First-principles data

H$_{3}$NaO$_{2}$ (space group No. 61) by optB88-vdW → electron band mass 0.49 m₀
RhV$_{4}$ (space group No. 12), (010) surface, 6.2 Å film by HSE06 (remark: doubtful: it includes the strain energy of another functional's geometry) → surface energy 2.93 J/m²